Calculated properties

Q: What does vdW-DF3-opt1 give for triclinic CsHg (space group P-1)?
A: The density of states within about 0.4 eV of the Fermi energy is 0.714 states/eV per atom.

Task: estimate the r2SCAN meta-GGA result for monoclinic Ba8CuGa2 (space group C2/m).
Answer: density of states within about 0.4 eV of the Fermi energy 0.951 states/eV per atom

Task: estimate the DFT-LDA result for neutral H in an interstitial position (H(i)) in trigonal Ta6CoSn2 (space group P31m) (27-atom cell).
Answer: density of states within about 0.4 eV of the Fermi energy 0.645 states/eV per atom

Task: estimate the HSEsol result for Lu substituting for Ti (8-fold site) in Ti5Sn3 (space group P63/mcm) (1 in 20).
Answer: density of states within about 0.4 eV of the Fermi energy 0.507 states/eV per atom